hexagonal Ba$_{3}$N in P6$_{3}$/mcm, hexagonal by LDA => formation energy -0.5 eV atom⁻¹
cubic K$_{2}$RhInH$_{6}$ in Fm-3m, cubic by a calculation of effective masses (r²SCAN on HSE06's structure, without spin-orbit coupling) => abs(E$_{v}$↑ − E$_{v}$↓) 0.00 eV, r2SCAN mean effective mass m* of the heavier carrier type 0.28 mₑ
TlAg3Se2 in C2/m by r²SCAN+rVV10 => maximum eigenvalue of the hole effective-mass tensor 2.64 mₑ, splitting between the top two valence bands at the VBM 0.04 eV, minimum interband spacing to the next-higher band over near-edge electron states 0.29 eV, minimum VB1–VB2 splitting over states near the VBM 0.00 eV, larger of the average electron and hole effective masses 0.77 mₑ, electron–hole directional contrast 8.5
CsAgCdSe2 in P21/c by r²SCAN+rVV10 => calculated energy band gap 1.0 eV
hexagonal NaCaP in P-62m, hexagonal by DD-RSH-CAM => calculated energy by which the lowest direct gap exceeds the band gap with the DD-RSH-CAM functional 0.00 eV
TlI-type AgCl by r²SCAN+rVV10 => net magnetic moment μ 0.0 μB per atom
monoclinic SrZrV$_{2}$O$_{8}$ in C2/m, monoclinic by HSE => calculated E$_{g}$^dir 4.61 eV
Sr3CaSi2S8 in P1 by HSE => calculated E$_{g}$^dir 4.20 eV